PBEsol on HSE06 geometries gives a defect pair of substitutional La on the Hf site and substitutional La on the Hf site in monoclinic HfO2 (P21/c) (charge -1, spin 1/2, about C1 symmetry, nucleus: O with 2 Hf at 2.08 to 2.12 Å and 2 La at 2.38 to 2.39 Å, 2.52 Å from the atom with the most spin) (remark: this charge is never the stable one; the sign means little, as η is near 1) a ¹⁷O nuclear quadrupole coupling e²Qq/h of 1.24 MHz.